| Crystal | Case | Functional | Remark | Result |
|---|---|---|---|---|
| slab model of the antipolar orthorhombic Pbca Hf₀.₅Zr₀.₅O₂ (100) surface (free-standing, 6 cation layers) | Miller indices referred to a 10.0 × 5.2 × 5.1 Å cell, alternating Hf and Zr planes, 1×2 supercell, clean surfaces | one-shot HSE06 on r2SCAN+rVV10 orbitals and geometries | this method missed its lab check; the k-mesh can miss a band edge | ionisation energy (from the bulk band edge, mean of both faces) 8.60 eV |
| amorphous In-Ga-Zn oxide (In:Ga:Zn = 1:1:4) | Zn atom (neighbours O at 1.92, 1.96 and 1.98 Å; H at 1.74 Å; nearest metal Zn at 2.80 Å; 1.74 Å from the defect) at an O vacancy holding one H (charge +1; as H on metal; the missing O was bonded to 4 Zn; nearest metals Zn at 2.0 Å, Zn at 2.0 Å, Zn at 2.0 Å, Zn at 3.0 Å and Zn at 3.4 Å) | HSE06 on r2SCAN geometries | such values missed their lab check; a learned potential made the glass | quadrupole coupling C_Q of ⁶⁷Zn -12.8 MHz; field-gradient asymmetry η 0.36 |